Calculated properties

formula; symmetry; system; theory; mean atomic volume [A^3/atom]
Ca₃AsBr₃; Pm3̄m; -; DFT-PBEsol; 28.8
Ta₃NbO₁₀; Pm; (001) biaxial strain, ε = -0.8%; PET-MAD-S 1.6 (machine-learned potential); 13.7